Task: estimate the vdW-DF-cx result for the (11-20) surface of Ti2SeS (space group P-6m2) (6.6 Å film).
Answer: workfunction 3.74 eV